Task: estimate the r2SCAN result for Al3Ir2Mg (space group Cmmm).
Answer: interband ε2 (3 eV) 4.3 and interband ε2 (5 eV) 8.2